non-crystalline InGaZnO4, one Ar atom, in the limiting constriction of one cell, whose centre lies 0.75 Å from the nearest atom of the undistorted network, shortest contact 2.70 Å for Ar···In by r2SCAN+rVV10 (remark: a learned potential made the glass; bonds of the glass change; the gas only turns or shifts at the saddle; a lower path may be missing) → hop length 0.4 Å, max net atomic shift over the hop (glass atoms only) 2.4 Å, single-hop migration barrier from the shallower site (coarser settings) 1.12 eV, ΔE‡ for that one hop from the deeper to the shallower site (coarser settings) 1.49 eV
the reaction SiH4* + Br* → SiH3* + HBr* on Si-terminated NbSi2(10-12) precovered with 6.5 Br per nm², 1.53 nm² cell by optB88-vdW//rev-vdW-DF2 (remark: not checked against measurements; the surface itself rearranges) → reaction energy with each species adsorbed separately 0.66 eV
amorphous ternary oxide containing indium and zinc in a mole ratio of 1 to 1, O atom (bonded to 3 In and 1 Zn at 2.00 to 2.31 Å), non-defective cell, melt-quench realization 6 by r2SCAN with semicore states (remark: such values missed their lab check; a learned potential made the glass; the sign means little, as η is near 1) → ¹⁷O NMR quadrupolar coupling parameter C_Q -2.90 MHz
sapphire (alumina), pair made of zirconium incorporated on the aluminum sublattice and germanium incorporated on the aluminum sublattice, charge -1, spin 1/2, about C3 symmetry, nucleus: O with 2 Al at 1.78 to 1.79 Å and 1 Zr at 2.02 Å, 2.63 Å from the atom with the most spin, mean of 3 alike by HSE06 hybrid DFT → ¹⁷O A-tensor eigenvalue of smallest magnitude 3.07 MHz, ¹⁷O A-tensor eigenvalue of intermediate magnitude 3.36 MHz, principal component of A(¹⁷O) with the largest absolute value -4.55 MHz, core-polarisation term of the isotropic ¹⁷O HFCC 1.44 MHz
a-InGaZnO (In:Ga:Zn = 10:1:1), In atom (bonded to 5 O; 3.25 Å from the defect) at an O vacancy holding one H (charge -1; as H on metal; the missing O was bonded to 3 In and 1 Zn; nearest metals In at 2.1 Å, In at 2.1 Å, Zn at 2.2 Å, In at 2.6 Å and Zn at 3.7 Å) by r2SCAN meta-GGA (remark: such values missed their lab check, which had only other elements; a learned potential made the glass; it may ionize in a larger cell; metals trap two of the electrons, and in HSE06 such forms are almost never as stable as charge +1; the sign means little, as η is near 1) → C_Q (e²qQ/h) of ¹¹⁵In 188 MHz, EFG tensor asymmetry 0.98
(101) face of alpha-cristobalite SiO2 carrying 4.9 hydroxyls per square nanometre as single silanols, N atom (in C6H17N3Zr; bonded to 2 C and Zr; N-C 1.35 to 1.46 Å, N-Zr 2.10 Å) of the adsorbed product of the step O-Zr(NMe2)3* + H → O-Zr(NMe2)2(NMeCH2)* + H2 (earlier: Zr(NMe2)4 binds at O-H and loses NMe2 as HNMe2), at a coverage of 0.61/nm² by r2SCAN ΔSCF on r2SCAN+rVV10 geometries (remark: its lab check passed, but had no case like this; the product may have lower forms) → BE(N 1s) relative to E_vac of the surface prior to adsorption (single-line experimental calibration) 403.42 eV
an O vacancy with 2 N in place of 2 O beside it near the interface of amorphous SiO2 on amorphous InGaZnO4 (model 2), 3.2 Å into the amorphous InGaZnO4 from interface 1 by HISS (remark: one site in one model; a nearby site is lower; a lower state of another sort isn't counted; a lower structure may be missing; involves a charge at which two N have bonded as N2 or its anion; the defect moves or rebonds away from this site; an unsure charge correction; not checked against measurements) → passivation energy relative to N2 and O2 molecular reservoirs (negative = exothermic), EF at midgap of amorphous InGaZnO4 -0.91 eV
wurtzite-type AlN with zinc substituted on 16.7% and zirconium on 16.7% of the cation sites, (0001) film with εxx = εyy = +1% in the film plane, one Al32Zn8Zr8N48 SQS supercell, all dipoles reversed together via the layered hexagonal structure by r2SCAN+rVV10 → VTS per cation 20.99 Å^3, c/a (TS) 1.408, theoretical E_gap (at the transition state) 0.96 eV